When BaZnCm2O5 [I4/mcm] is calculated with r2SCAN, the electron density-of-states effective mass is 1.5 mₑ, the effective density of states in the conduction band at 300 K is 4.6e+19 cm⁻³, the spacing of the two lowest conduction bands in the spin channel of the CBM is 0.41 eV, the hole effective mass is 1.7 mₑ, the hole DOS mass m_dh is 2.9 mₑ and the N_V (300 K) is 1.2e+20 cm⁻³.
We ran r2SCAN on intermetallic MgZr2Al3 [R-3m] and found that its closest Al–Al contact distance is 2.70 Å, its Mg–Al nearest-neighbor distance is 2.70 Å and its Zr–Al nearest-neighbor distance is 3.16 Å.
When LiCs2AsO4 [Cmc21] is calculated with r2SCAN, the mean Bader charge on cesium atoms is 0.87 e, the mean Bader charge on lithium atoms is 0.90 e, the mean Bader charge on arsenic atoms is 2.75 e and the mean Bader charge on oxygen atoms is -1.34 e.
We ran r2SCAN on intermetallic Zr3Mn [Immm] and found that its heat of formation is 0.04 eV per atom.
We ran r²SCAN+rVV10 on platinum bismuth telluride (PtBi3Te) [P21/m] and found that its ρλ figure of merit along the worst transport axis is 65.7 ×10⁻¹⁶ Ω m².
We ran r2SCAN on rubidium silver palladium fluoride (Rb3Ag2PdF9) [P-3m1] and found that its DOS at E_F is 0.15 per eV per atom.
We ran r2SCAN on intermetallic Ag5Al2 [Immm] and found that its electric field gradient V_zz at Al is -0.09 ×10²¹ V/m², its η_Q(Al) is 0.60, its Al NQCC (absolute value) is 0.305 MHz and its highest zero-field quadrupole resonance frequency of the Al nuclei is 0.086 MHz.
When Y6GeTe2S3 [C2/m] is calculated with r2SCAN, the shear modulus G is 47.3 GPa, the Young's modulus (Y) is 118 GPa, the ν is 0.24, the density is 5.39 g/cm3, the incompressibility K is 76.4 GPa and the A_U is 0.90.
When ordered RbI0.2Cl0.8 [C2/m] is calculated with r²SCAN+rVV10, the energy above hull (E_hull) is 18 meV per atom, the cohesive energy is 3.24 eV per atom, the density is 3.08 g/cm3 and the ΔE_f with SOC is -2.147 eV per atom.
We ran r²SCAN+rVV10 on InTlICl [R3m] and found that its I 5p electron count per atom (filled states) is 5.2, its DOS-weighted average of E − E_VBM over occupied I 5p states is -2.48 eV, its Cl 3p electron count per atom (filled states) is 5.4 and its DOS-weighted average of E − E_VBM over occupied Cl 3p states is -3.31 eV.
We ran r2SCAN on intermetallic LaMg2Ni3 [P6/mmm] and found that its absorptive part of the interband relative permittivity at 3 eV is 13 and its absorptive part of the interband relative permittivity at 5 eV is 5.9.
When intermetallic LaYMg2Au4 [R-3m] is calculated with r2SCAN, the DOS at E_F is 0.60 per eV per atom.
We ran r2SCAN on intermetallic TbAuSn [P63mc] and found that its mean Bader charge on terbium atoms is 1.60 e, its mean Bader charge on gold atoms is -1.33 e and its mean Bader charge on tin atoms is -0.27 e.
We ran r2SCAN on Rb5SbO4F2 [Amm2] and found that its volume is 22.9 Å³ per atom.
When nickel tin telluride (NiSnTe) [Pca21] is calculated with r2SCAN, the CIELAB lightness L* is 82, the CIELAB a* is 1, the yellowness (b*) is 0.00 and the CIELAB chroma is 1.
We ran r2SCAN on calcium copper indium nitride (Ca8Cu3In4N5) [Immm] and found that its unscreened free-carrier plasma energy ħω_p is 2.70 eV, its lowest principal unscreened plasma frequency is 0.78 eV, its first (lowest) plasmon energy is 0.93 eV, its spectral width of the transmission window above the plasmon is 0.00 eV, its total solar absorptance of an opaque surface is 54 % and its luminous transmittance T_lum for a 10 nm thin film is 30 %.
When Ge11Si18P3 [P1] is calculated with r2SCAN, the ρλ figure of merit along the worst transport axis is 83.7 ×10⁻¹⁶ Ω m².
We ran r2SCAN on thallium chromium vanadium selenide (Tl2Cr2VSe6) [C2/m] and found that its DOS at E_F is 0.29 per eV per atom.
We ran r2SCAN on intermetallic Ba4PdGa [C2/c] and found that its Ba–Pd nearest-neighbor distance is 3.29 Å and its Ba–Ga nearest-neighbor distance is 3.48 Å.
We ran r2SCAN on lithium tantalum oxide (LiTaO3) [Cmcm] and found that its electron band mass is 0.57 mₑ.
When RbVO6S [P212121] is calculated with r2SCAN, the b-axis hole effective mass is 23 mₑ, the hole effective mass along a is 40 mₑ and the m*_h,∥c is 46 mₑ.
When rubidium zirconium chloride (Rb2ZrCl8) [C2/m] is calculated with HSE06, the calculated direct gap E_g^dir is 4.19 eV and the calculated band gap with SOC is 4.17 eV.
We ran r2SCAN on scandium gallium arsenide (Sc6GaAs2) [P-62m] and found that its ρλ figure of merit along the worst transport axis is 51.6 ×10⁻¹⁶ Ω m² and its transport spin polarisation is -16 %.
We ran r2SCAN on nickel manganese telluride (NiMnTe3) [R-3] and found that its K_0 is 51 GPa.